DFT results

SnPbAuBr7 in P1 by PBEsol => bulk modulus B0 15 GPa
Tl2SBr2Cl4 in I4/mmm by LC-ωPBE => Hill shear modulus 8.29 GPa, isotropic Young's modulus in the Voigt–Reuss–Hill (VRH) scheme 20.91 GPa, highest phonon frequency at q = 0 for the cell used in the calculation 337.8 1/cm, isotropic Poisson ratio (VRH) 0.262, isotropic aggregate VP 2.289 km/s, vt (polycrystal) 1.300 km/s
MgZn2In2O6 in R3m by r2SCAN => V/N 12.7 Å^3/atom
Ti4AuIn3 in P4/mmm by HSE06 => DOS within ~0.2 eV of EF 0.593 states/eV per atom
LaPtP in I4_1md by r2SCAN => DOS within ~0.2 eV of EF 0.400 states/eV per atom, polarization-averaged intraband plasma energy 2.452 eV, Drude plasma frequency for light polarized in the basal plane 2.755 eV, intraband plasma frequency ωp (E ∥ c) 1.692 eV, mean ρ0 × λ over crystal directions 30.81 10⁻¹⁶ Ω m², basal-plane resistivity scaling figure of merit (ρ0λ) 24.76 10⁻¹⁶ Ω m²
GeZr3O8 in I-42m, on the lattice of HfZr3O8 by r2SCANh => calculated minimum vertical band gap 5.494 eV
Lu2SiSe in R-3m by r2SCAN => calculated bandgap 0.00 eV
Li2BiAsO6 in C2 by r2SCAN => ρ 5.787 g/cm^3, avg. NN distance rNN 1.891 Å, unit-cell edge length a 5.249 Å, unit cell dimension b 8.955 Å, cell parameter along the c axis 5.270 Å, interaxial angle β in the conventional cell 114.2 deg
K2CrOCl5 in Cm by rev-vdW-DF2+U (remark: doubtful) => electron effective mass 6.42 m_0
Ta2VFeCo2 in C2/m by PBEsol+SOC => DOS within ~0.2 eV of EF 1.155 states/eV per atom
Ti2TaW5 in C2/m by PBEsol => V/N 15.8 Å^3/atom
Sb4AlP4As in I-4m2 by PBEsol => lowest zone-center optical phonon frequency (negative if imaginary) -45.57 1/cm
CaMn2P2 in P-3m1, +0.75% uniaxial strain along [0001] by SevenNet-l3i5 (machine-learned potential) => lowest zone-center optical phonon frequency (negative if imaginary) 135.7 1/cm
Sc2InGaN4 in Cmmm by PBEsol => calculated bandgap 0.58 eV
Hf2WAu in P4/mmm by PET-OMat-S (machine-learned potential) => V/N 19.1 Å^3/atom
InGa3N4 in Amm2, +2% biaxial strain in the (001) plane, other dimensions held by GFN1-xTB (tight binding) => energy difference ΔE with respect to the unstrained lattice 6.920 meV/atom, mean in-plane normal stress in the tension-positive convention 3.803 GPa
Cd2MgHg2ZnS6 in Cm, -3% biaxial strain in the (001) plane, other dimensions held by DD-RSH-CAM => calculated bandgap 2.44 eV
PdZn7 in Fm-3m by PET-OMAD-S (machine-learned potential) => formation energy from the elements -0.20 eV per atom
Al3N2Sb in I-4m2 by LDA => V/N 15.3 Å^3/atom
Pb2MgSSe2 in Imm2, -0.75% uniaxial strain along [100] by TM => energy difference ΔE with respect to the unstrained lattice 0.314 meV/atom, uniaxial stress (tension positive) -0.516 GPa
BiSbS2O6F2 in Pm by LDA => formation energy from the elements -1.56 eV per atom
CsRbLi2Te2 in P4mm by HSE06 => calculated bandgap 2.98 eV
InYO2 in R-3m by PBEsol => lowest zone-center optical phonon frequency (negative if imaginary) 51.35 1/cm
In4NAs2Sb in I-4 by PET-MAD-S 1.6 (machine-learned potential) => formation energy from the elements -0.16 eV per atom
Ba2Ag2SeTeF2 in P4mm, +3% biaxial strain in the (100) plane, other dimensions held by PET-MAD-S 1.6 (machine-learned potential) => lowest zone-center optical phonon frequency (negative if imaginary) 41.93 1/cm
BaRh3B2 in P6/mmm by r2SCAN+SOC => DOS within ~0.2 eV of EF 0.295 states/eV per atom
Ta2W5 in R-3m by HISS => calculated bandgap 0.00 eV
LaHCl2 in R3m by r2SCAN+D3(BJ) => V/N 22.7 Å^3/atom
SrCa4O5 in C2/m by r2SCAN+D4 => calculated bandgap 4.08 eV
hexagonal vanadium diboride by HSE06 (remark: without LO-TO splitting) => highest Γ-point phonon frequency 940 1/cm
Zn4AlGa3P4O4 in P1 by r2SCAN => ρ 4.560 g/cm^3, avg. NN distance rNN 2.044 Å, unit-cell edge length a 5.857 Å, unit cell dimension b 6.088 Å, cell parameter along the c axis 7.001 Å, mean nearest-neighbour distance of Ga 1.936 Å
Fe5Ni in P4/mmm, +3% uniaxial strain along [001] by SCAN+rVV10 (remark: not the ground state) => magnetization M 2.41 Bohr magnetons per atom